Calculated properties

formula & system & method & remark & isotropic hyperfine coupling constant a_iso for ¹¹⁵In [MHz] & axial component of the ¹¹⁵In hyperfine tensor, (A∥ − a_iso)/2 [MHz] \\
\hline
cubic In2O3 & cadmium-for-indium substitution (Cd_In), charge 0, spin 1/2, on the In site with 6 O at a mean 2.19 Å, about C2 symmetry, nucleus: In with 6 O at 2.13 to 2.20 Å, 4.14 Å from the atom with the most spin, mean of 2 alike & DFT-HSE06 & the isotropic part lacks core polarization & -27.6 & -0.48 \\